When the (001) facet of BaSr₂Pd (space group Cmcm, no. 63) (10.4 Å slab) is calculated with WC (remark: doubtful: it includes the strain energy of another functional's geometry), the surface formation energy is 0.4 J/m2.
We ran HISS on the (112̄0) facet of CoCu₆Al (space group R3̄m, no. 166) (8.0 Å slab) (remark: doubtful: it includes the strain energy of another functional's geometry) and found that its surface formation energy is 1.5 J/m2.